First-principles data

CuMoO4-III (P-1), +2% biaxial strain in the (001) plane by GGA-PBEsol => net magnetization 0.00 μB per atom
CrPt2Ag (P4/mmm) by PBEsol+SOC => net magnetization 0.00 μB per atom
CrVZr4N6 (C2/m) by r²SCAN => net magnetization 0.20 μB per atom
Ni2AgCu5 (C2/m), +3% uniaxial strain along [001], other dimensions held by r²SCAN => net magnetization 0.10 μB per atom
TiAu2 (I4/mmm), -0.75% biaxial strain in the (110) plane by GGA-PBEsol => net magnetization 0.09 μB per atom
FeRuAu2O8 (I-4) by GGA-PBEsol => net magnetization 0.10 μB per atom
Cu2Ni2Co (Imm2), in the unit cell of RuNi2Cu2 by GGA-PBEsol => net magnetization 0.52 μB per atom
Al3Cu6NbTi2 (P4/mmm), (001) in-plane biaxial strain of -1.5% by HSE => net magnetization 0.19 μB per atom
CrNaS2 (P-3m1) by r2SCAN+SOC => net magnetization 0.75 μB per atom
Ag3V (I4/mmm) by mBEEF (remark: not the ground state) => net magnetization 0.73 μB per atom
Co6BGa2 (P-62m), spins alternating (0001) planes by PBEsol+SOC => net magnetization 0.00 μB per atom
AgAuMn (I4mm) by GGA-PBEsol => net magnetization 1.33 μB per atom
IrTl2SbO8 (Cmmm) by HSE => net magnetization 0.17 μB per atom
Ni3Pd3Co4 (P3m1) by HSE => net magnetization 1.13 μB per atom
Co2MgCa2 (Immm), in the unit cell of Ca2MgRh2 by HSE => net magnetization 0.65 μB per atom
Pb2RuBiO6 (Fm-3m) by GGA-PBEsol => net magnetization 0.29 μB per atom
CuPdPtMn (F-43m) by HSE (remark: not the ground state) => net magnetization 1.19 μB per atom
MnCu2Pt2 (R-3m) by mBEEF (remark: not the ground state) => net magnetization 0.82 μB per atom
UMo6S8 (R-3), +2% biaxial strain in the (10-10) plane by SOGGA11 => net magnetization 0.13 μB per atom
Cu3Ir4Fe2 (C2/m) by HISS => net magnetization 1.11 μB per atom
HfVS2Se2 (P-3m1) by rev-vdW-DF2 => net magnetization 0.16 μB per atom
AlCoRhMn (P-43m) by TM => net magnetization 1.07 μB per atom
hexagonal Gd2O3 (P-3m1) by SOGGA11 => net magnetization 2.80 μB per atom
Mn3Pd7 (C2/m), spins ferromagnetic by vdW-DF-cx => net magnetization 1.34 μB per atom